DFT results

step NH3* + O* → NH2* + OH* on Rh(111) with a preadsorbed O coverage of 9.9 nm⁻², simulation cell of 1.01 nm² in the surface plane by harmonic transition-state theory on rev-vdW-DF2 (remark: this method missed its lab check on clean surfaces' barriers; the layer rearranges into a higher form than its reference, and a lower one may exist; the search may have missed a lower arrangement of the layer) → log10 of the forward rate constant in site⁻¹ s⁻¹ at 200 °C and unit coverages -2.4, log10 of the forward rate constant in site⁻¹ s⁻¹ at 300 °C and unit coverages 0.3, log10 of the forward rate constant in site⁻¹ s⁻¹ at 400 °C and unit coverages 2.2
surface step Ru(acac)2(CO)2* → Ru(CH3C(O)CHC(CH2)O)(acac)(CO)2* + H* on a slab of Ru(10-15) carrying 10.6 preadsorbed B atoms per nm², 1.69 nm² cell, acac: acetylacetonate by harmonic transition-state theory on r2SCAN+rVV10//rev-vdW-DF2 (remark: the same calculation in rev-vdW-DF2 missed its lab check on clean surfaces' barriers; the surface itself rearranges; the search may have missed a lower arrangement of the layer; may be too fast, as any rise to the separated fragments isn't counted) → log10(k1/s⁻¹), forward step, T = 200 °C 9.6, log10(k1/s⁻¹), forward step, T = 300 °C 10.2, log10(k1/s⁻¹), forward step, T = 400 °C 10.6
reaction Ir(hfac)(CO)2* → Ir(CF3C(O)CC(CF3)O)(CO)2* + H* on Ir(211) precovered with 1.1 hfac per nm², 1.82 nm² cell, hfac: hexafluoroacetylacetonate by harmonic transition-state theory on r2SCAN+rVV10//rev-vdW-DF2 (remark: the same calculation in rev-vdW-DF2 missed its lab check on clean surfaces' barriers; may be too fast, as any rise to the separated fragments isn't counted) → log10(k1/s⁻¹), forward step, T = 200 °C -2.1, log10(k1/s⁻¹), forward step, T = 300 °C 0.5, log10(k1/s⁻¹), forward step, T = 400 °C 2.3, log10 of the reactive sticking probability at 300 °C, assuming no blocking by the layer 0.0
the reaction CH3CH2CH2* → CH3CH2CH* + H* on Si-terminated Mo5Si3(110) by harmonic transition-state theory on RPBE//rev-vdW-DF2 (remark: the barrier may be too low, as DFT didn't follow the whole path) → log10(k1/s⁻¹), forward step, T = 200 °C 5.4, log10(k1/s⁻¹), forward step, T = 300 °C 6.7, log10(k1/s⁻¹), forward step, T = 400 °C 7.7, log10 of the reverse rate coefficient in s⁻¹ per surface site at 300 °C, for unit coverages of the reacting species 4.4
reaction cyclo[C(CHCH2)CHCHCHCH]* → cyclo[C(CCH2)CHCHCHCH]* + H* on Ru/Si-terminated CsCl-type RuSi(110) precovered with 14.4 Si per nm², simulation cell of 0.97 nm² in the surface plane by harmonic transition-state theory on RPBE//rev-vdW-DF2 (remark: the surface itself rearranges; the layer rearranges into a higher form than its reference, and a lower one may exist; the barrier may be too high, as the path starts above the reactants' lowest state) → log10(k1/s⁻¹), forward step, T = 200 °C -4.2, log10(k1/s⁻¹), forward step, T = 300 °C -1.0, log10(k1/s⁻¹), forward step, T = 400 °C 1.2
SiH3N(CH3)2(a) → SiH2N(CH3)2(a) + H(a) on Si-terminated Mo3Si(110) predosed to a coverage of 17.7 Mo atoms/nm², simulation cell of 1.35 nm² in the surface plane by harmonic transition-state theory on rev-vdW-DF2 (remark: this method missed its lab check on clean surfaces' barriers; it may split as it lands; the saddle is mainly another motion than the bond's breaking; may be too fast, as any rise to the separated fragments isn't counted) → log10(k1/s⁻¹), forward step, T = 200 °C 9.4, log10(k1/s⁻¹), forward step, T = 300 °C 10.0, log10(k1/s⁻¹), forward step, T = 400 °C 10.4
reaction Mo(CH2CHCH2)Cp(CO)2* → MoCp(CO)2* + CH2CHCH2* on Mo(321) precovered with 1.8 CH2CHCH2 per nm², simulation cell of 1.67 nm² in the surface plane by harmonic transition-state theory on r2SCAN+rVV10//rev-vdW-DF2 (remark: the same calculation in rev-vdW-DF2 missed its lab check on clean surfaces' barriers; the layer rearranges into a higher form than its reference, and a lower one may exist; an adsorbate's ring lies on the surface, and has nearly left its metal; the barrier may be far too high, as the path may not begin at the reactant's lowest pose; the search may have missed a lower arrangement of the layer; the saddle is mainly another motion than the bond's breaking; may be too fast, as any rise to the separated fragments isn't counted) → log10(k1/s⁻¹), forward step, T = 200 °C 0.5, log10(k1/s⁻¹), forward step, T = 300 °C 2.8, log10(k1/s⁻¹), forward step, T = 400 °C 4.4
the reaction AlCpCl* → AlCl* + (Cp)* on Al-terminated Ni2Al3(10-11) by harmonic transition-state theory on rev-vdW-DF2 (remark: this method missed its lab check on barriers; the saddle has no imaginary mode on a rigid slab) → log10(k1/s⁻¹), forward step, T = 200 °C 8.2, log10(k1/s⁻¹), forward step, T = 300 °C 9.2, log10(k1/s⁻¹), forward step, T = 400 °C 9.9, log10 of the reverse rate coefficient in s⁻¹ per surface site at 300 °C, for unit coverages of the reacting species 3.2
the reaction AlH(CH3)2Cl* → Al(CH3)2Cl* + H* on Al/Cu-terminated η2-CuAl(001) (axes b < c < a) by harmonic transition-state theory on r2SCAN+rVV10//rev-vdW-DF2 (remark: the same calculation in rev-vdW-DF2 missed its lab check on barriers) → log10(k1/s⁻¹), forward step, T = 200 °C 5.8, log10(k1/s⁻¹), forward step, T = 300 °C 6.9, log10(k1/s⁻¹), forward step, T = 400 °C 7.7, log10 of the reverse rate coefficient in s⁻¹ per surface site at 300 °C, for unit coverages of the reacting species 7.2
elementary step CH3CHCH2NCH3* → CH3CHCHNCH3* + H* on the Al/Cu-terminated θ-CuAl2(101) surface by harmonic transition-state theory on RPBE//rev-vdW-DF2 (remark: the surface itself rearranges) → log10(k1/s⁻¹), forward step, T = 200 °C 4.3, log10(k1/s⁻¹), forward step, T = 300 °C 6.0, log10(k1/s⁻¹), forward step, T = 400 °C 7.2
reaction Al(dmap)(CH3)2* → Al(CH3)2* + dmap* on Ni(111), dmap: 1-dimethylamino-2-propoxide by harmonic transition-state theory on r2SCAN+rVV10//rev-vdW-DF2 (remark: the same calculation in rev-vdW-DF2 missed its lab check on barriers; a pose with a barely broken bond is lower; only an estimate, as no saddle converged; further bonds break past the saddle) → log10(k1/s⁻¹), forward step, T = 200 °C 1.7, log10(k1/s⁻¹), forward step, T = 300 °C 3.5, log10(k1/s⁻¹), forward step, T = 400 °C 4.8
bond-breaking step that turns adsorbed TiF3 into adsorbed TiF2 plus fluorine adatom on Si/Ti-terminated Ti5Si3(0001) by harmonic transition-state theory on rev-vdW-DF2 (remark: this method missed its lab check on barriers; the program warned about an electronic state) → log10(k1/s⁻¹), forward step, T = 200 °C 6.5, log10(k1/s⁻¹), forward step, T = 300 °C 7.6, log10(k1/s⁻¹), forward step, T = 400 °C 8.4, log10 of the reverse rate coefficient in s⁻¹ per surface site at 300 °C, for unit coverages of the reacting species 4.1
the reaction BOC(CH3)(CHC(CH3)(O))* → acac* + B* on Pt(111), acac: acetylacetonate by harmonic transition-state theory on rev-vdW-DF2 (remark: this method missed its lab check on barriers) → log10(k1/s⁻¹), forward step, T = 200 °C -3.9, log10(k1/s⁻¹), forward step, T = 300 °C -0.8, log10(k1/s⁻¹), forward step, T = 400 °C 1.4, log10 of the reverse rate coefficient in s⁻¹ per surface site at 300 °C, for unit coverages of the reacting species 11.4
reaction Ti(N(CH3)2)2Cl2* → Ti(N(CH3)2)Cl2* + N(CH3)2* on Si-terminated C49-TiSi2(021) (axes a < c < b) by harmonic transition-state theory on optB88-vdW//rev-vdW-DF2 (remark: the same calculation in rev-vdW-DF2 missed its lab check on barriers) → log10(k1/s⁻¹), forward step, T = 200 °C 8.8, log10(k1/s⁻¹), forward step, T = 300 °C 9.5, log10(k1/s⁻¹), forward step, T = 400 °C 10.0, log10 of the reverse rate coefficient in s⁻¹ per surface site at 300 °C, for unit coverages of the reacting species 5.5, log₁₀ of the surface reaction probability per collision from the gas phase at 300 °C 0.0
reaction CoCp2* → Co(cyclo[CCHCHCHCH])(Cp)* + H* on Co/Si-terminated CoSi(100) precovered with 6.4 Cl per nm², simulation cell of 1.56 nm² in the surface plane by harmonic transition-state theory on rev-vdW-DF2 (remark: this method missed its lab check on clean surfaces' barriers; includes a transfer of charge that depends on the cell, and is probably overstated; may be too fast, as any rise to the separated fragments isn't counted) → log10(k1/s⁻¹), forward step, T = 200 °C 5.4, log10(k1/s⁻¹), forward step, T = 300 °C 6.6, log10(k1/s⁻¹), forward step, T = 400 °C 7.4
reaction H2* → 2 H* on Al-terminated γ-TiAl(110) precovered with 8.8 H per nm², simulation cell of 1.37 nm² in the surface plane by harmonic transition-state theory on RPBE//rev-vdW-DF2 → log10(k1/s⁻¹), forward step, T = 200 °C -0.7, log10(k1/s⁻¹), forward step, T = 300 °C 1.1, log10(k1/s⁻¹), forward step, T = 400 °C 2.4, log10 of the reverse rate coefficient in s⁻¹ per surface site at 300 °C, for unit coverages of the reacting species 2.6, log10 of the reactive sticking probability at 300 °C, assuming no blocking by the layer -9.8
SiFI* → SiF* + I* elementary reaction on Si-terminated ZrSi2 ((021) facet, axes c < a < b) by harmonic transition-state theory on r2SCAN+rVV10//rev-vdW-DF2 (remark: the same calculation in rev-vdW-DF2 missed its lab check on barriers) → log10(k1/s⁻¹), forward step, T = 200 °C 9.5, log10(k1/s⁻¹), forward step, T = 300 °C 10.0, log10(k1/s⁻¹), forward step, T = 400 °C 10.4, log10 of the reverse rate coefficient in s⁻¹ per surface site at 300 °C, for unit coverages of the reacting species 1.3
the reaction Co(acac)2* → Co(acac)* + acac* on Si-terminated CoSi2(111) precovered with 4.7 I per nm², 1.49 nm² cell, acac: acetylacetonate by harmonic transition-state theory on optB88-vdW//rev-vdW-DF2 (remark: the same calculation in rev-vdW-DF2 missed its lab check on clean surfaces' barriers; getting through the layer probably has a higher barrier; may be too fast, as any rise to the separated fragments isn't counted) → log10(k1/s⁻¹), forward step, T = 200 °C 11.0, log10(k1/s⁻¹), forward step, T = 300 °C 11.2, log10(k1/s⁻¹), forward step, T = 400 °C 11.4, log10 of the reactive sticking probability at 300 °C, assuming no blocking by the layer 0.0
reaction SiCl4* → SiCl3* + Cl* on Si-terminated PtSi(011) (axes b < a < c) precovered with 3.8 CH2CHCH2 per nm², simulation cell of 1.58 nm² in the surface plane by harmonic transition-state theory on rev-vdW-DF2 (remark: this method missed its lab check on clean surfaces' barriers; the barrier may be too high, as the path starts above the reactants' lowest state; the barrier may be too low, as DFT didn't follow the whole path; may be too fast, as any rise to the separated fragments isn't counted) → log10(k1/s⁻¹), forward step, T = 200 °C -0.6, log10(k1/s⁻¹), forward step, T = 300 °C 1.8, log10(k1/s⁻¹), forward step, T = 400 °C 3.5, log10 of the reactive sticking probability at 300 °C, assuming no blocking by the layer -10.1
surface step Al(C2H5)3(ads) → Al(C2H5)2(ads) + C2H5(ads) on Al/Ni-terminated NiAl(110) with a preadsorbed acac coverage of 1.2 nm⁻², 1.64 nm² cell, acac: acetylacetonate by harmonic transition-state theory on r2SCAN+rVV10//rev-vdW-DF2 (remark: the same calculation in rev-vdW-DF2 missed its lab check on clean surfaces' barriers; may be too fast, as any rise to the separated fragments isn't counted) → log10(k1/s⁻¹), forward step, T = 200 °C 9.9, log10(k1/s⁻¹), forward step, T = 300 °C 10.4, log10(k1/s⁻¹), forward step, T = 400 °C 10.7, log10 of the reactive sticking probability at 300 °C, assuming no blocking by the layer 0.0
reaction Al(CH3CH(CH2)CH3)3* → Al(CH3CH(CH2)CH3)2* + CH3CH(CH2)CH3* on Al/Sc-terminated Al3Sc(111) precovered with 2.0 Me-amd per nm², 2.03 nm² cell, Me-amd: N,N'-dimethylacetamidinate by harmonic transition-state theory on rev-vdW-DF2 (remark: this method missed its lab check on clean surfaces' barriers; the layer rearranges into a higher form than its reference, and a lower one may exist; may be too fast, as any rise to the separated fragments isn't counted) → log10(k1/s⁻¹), forward step, T = 200 °C 7.0, log10(k1/s⁻¹), forward step, T = 300 °C 7.9, log10(k1/s⁻¹), forward step, T = 400 °C 8.5, log10 of the reactive sticking probability at 300 °C, assuming no blocking by the layer -6.0
CH2NH* → CH2* + NH* on Al/Ru-terminated RuAl(110) by harmonic transition-state theory on rev-vdW-DF2 (remark: this method missed its lab check on barriers) → log10(k1/s⁻¹), forward step, T = 200 °C 1.3, log10(k1/s⁻¹), forward step, T = 300 °C 3.4, log10(k1/s⁻¹), forward step, T = 400 °C 5.0, log10 of the reverse rate coefficient in s⁻¹ per surface site at 300 °C, for unit coverages of the reacting species -1.0, log₁₀ of the surface reaction probability per collision from the gas phase at 300 °C 0.0
HfSi(210) surface reaction H2O* → OH* + H* (Si-terminated slab, cell edges b < c < a) by harmonic transition-state theory on optB88-vdW//rev-vdW-DF2 (remark: the same calculation in rev-vdW-DF2 missed its lab check on barriers) → log10(k1/s⁻¹), forward step, T = 200 °C 8.2, log10(k1/s⁻¹), forward step, T = 300 °C 8.9, log10(k1/s⁻¹), forward step, T = 400 °C 9.5, log10 of the reverse rate coefficient in s⁻¹ per surface site at 300 °C, for unit coverages of the reacting species 2.4, log₁₀ of the surface reaction probability per collision from the gas phase at 300 °C 0.0
the reaction Rh(CH2CHCH2)(CO)2* → Rh(CO)2* + CH2CHCH2* on Al/Rh-terminated RhAl(110) precovered with 2.0 CH3CH(CH2)CH3 per nm², 1.01 nm² cell by harmonic transition-state theory on rev-vdW-DF2 (remark: this method missed its lab check on clean surfaces' barriers; the layer rearranges into a higher form than its reference, and a lower one may exist; may be too fast, as any rise to the separated fragments isn't counted) → log10(k1/s⁻¹), forward step, T = 200 °C 7.1, log10(k1/s⁻¹), forward step, T = 300 °C 8.2, log10(k1/s⁻¹), forward step, T = 400 °C 9.0, log10 of the reactive sticking probability at 300 °C, assuming no blocking by the layer 0.0